- tetragonal (P4mm) PbZr0.5Ti0.5O3(001) sandwiched between short-circuited Ni(001) electrodes, 17 cation planes thick, ending in PbO, ordered alloy, fcc Ni strained to fit the film, single domain, planes counted from the interface that the polarization points away from: r2SCAN+rVV10 (remark: not checked against measurements; an interface reacted) out-of-plane polar cation–anion displacement in cation layer 7 0.49 angstrom, out-of-plane polar cation–anion displacement in cation layer 8 0.36 angstrom, out-of-plane polar cation–anion displacement in cation layer 9 0.49 angstrom, out-of-plane polar cation–anion displacement in cation layer 10 0.36 angstrom, out-of-plane polar cation–anion displacement in cation layer 11 0.49 angstrom, out-of-plane polar cation–anion displacement in cation layer 12 0.36 angstrom
- a shorted capacitor of wurtzite Al0.86B0.14N (0001) between Nb-ended NbN(111) electrodes, 8 cation planes thick, ordered alloy with zigzag chains of the rarer cation, rock-salt NbN strained to fit the film, single domain, planes counted from the interface that the polarization points away from: r2SCAN+rVV10 (remark: not checked against measurements; an electrode reconstructed; an interface reacted) out-of-plane polar cation–anion displacement in cation layer 7 0.56 angstrom, out-of-plane polar cation–anion displacement in cation layer 8 0.49 angstrom